Simulation summary

ScAlN₂ [R3̄m] was studied in r²SCAN, where its calculated band gap equals 0.90 eV. half-Heusler NbCoSb (+0.8% biaxial strain in the (001) plane) was studied in GGA-PBEsol, where its mean Fermi velocity equals 2.052 10⁵ m/s, its energy relative to the unstrained cell equals 2.016 meV/atom and its mean in-plane stress, positive in tension equals 2.451 GPa. SbBN₂ [P3̄m1] was studied in DFT-LDA, where its calculated band gap equals 1.52 eV. PdPt₂ [P6₃/mmc] (on the lattice of PdNi2) was studied in GGA-PBE, where its density of states within about 0.2 eV of the Fermi level equals 1.377 states/eV per atom.